First-principles data

Calculations on a bilayer of GaSe-type Ga2SSe (S-Ga-Ga-Se from the bottom) on GaSe in AbbA AbbA stacking (stacking listed bottom to top, anions in uppercase, layers strained to a common in-plane lattice constant) with optB86b-vdW (remark: not checked against measurements; sensitive to the choice of valence shells) yield an energy relative to AbbA BccB stacking of 71.71 meV per unit cell and an interlayer spacing between the facing atomic planes of 3.796 Å.